According to HSE06 hybrid DFT, a substitutional selenium impurity (Se_{C}) in cubic diamond (carbon) (charge +1, spin 1/2, about Cs symmetry, nucleus: C with 4 C at 1.54 to 1.57 Å, 2.95 Å from the atom with the most spin, mean of 2 alike) has a ¹³C isotropic hyperfine parameter a_iso of 37.9 MHz, a dipolar part of the ¹³C hyperfine interaction, (A∥ − A_iso)/2 of 0.94 MHz, an atomic spin population (Voronoi partitioning) of 0.012 electrons, a Ns↑ − Ns↓ in the atom's PAW sphere of 0.005 electrons and a net p-electron spin within the atom's projector augmented-wave sphere of 0.004 electrons.